DFT results

RuSeS (111) surface (P213), terminated by 3 Se, with S beneath, from the bulk band edges; HSE; ionisation energy: 6.90 eV
A15 V3Ir (110) surface (Pm-3n), terminated by half a layer of V, with V and Ir beneath; r²SCAN; isotropic surface stress f (tensile positive): 2.2 N/m
β-SnSe (Cmcm), (131) surface, ending in Sn over Se; r²SCAN+rVV10; isotropic surface stress f (tensile positive): -0.5 N/m
α-quartz SiO2 (P3221), N on O's site next to interstitial Na; HSE (remark: the host may rearrange around N_O–Na_i(-2); some electrons of N_O–Na_i(-2) may be the host's own); magnetic moment (q = -2): 0 Bohr magnetons
ordered HfTe0.5Se1.5 (P-3m1); r²SCAN+rVV10; average volume per atom: 26.9 Å³/atom
zinc-blende ZnS (F-43m), Cl-for-S substitution complexed with a Zn monovacancy; HSE; metastable (0/-1) defect level above the top of the valence band: 0.50 eV; metastable (0/-1) defect level below the bottom of the conduction band: 2.88 eV
wurtzite AlN (P63mc), Ge-for-Al substitution complexed with interstitial N; HSE; magnetic moment (q = +2): 2 Bohr magnetons; magnetic moment (q = +1): 1 Bohr magnetons; magnetic moment (q = 0): 0 Bohr magnetons; magnetic moment (q = -2): 0 Bohr magnetons
4H-SiC, S-for-C substitution complexed with a Si monovacancy; HSE (remark: S_C–v_Si can rearrange into a lower defect); (+1/0) defect level above the top of the valence band: 1.34 eV; (+1/0) defect level below the bottom of the conduction band: 1.80 eV; (0/-1) defect level above the top of the valence band: 1.81 eV; (0/-1) defect level below the bottom of the conduction band: 1.33 eV; (-1/-2) defect level above the top of the valence band: 2.26 eV; (-1/-2) defect level below the bottom of the conduction band: 0.88 eV